Calculated properties

r2SCAN gives the recoil ejection of OH from the surface of Si0.5Ge0.5(100), with OH on each dimer's Si and H on its Ge, on alternate sides of the row (center-of-mass impulse on OH along the outward normal, with its O atom 0.57 Å below the highest atom and 1 O-Si bond to the substrate, cell area 1.22 nm², T = 0 K) a length of its O-Si bond to the surface (before the kick) of 1.66 Å, a O-H bond length within the group (before the kick) of 0.96 Å, a total Bader charge of the group (before the kick) of -0.80 e and a Bader charge of the kicked O (before the kick) of -1.46 e.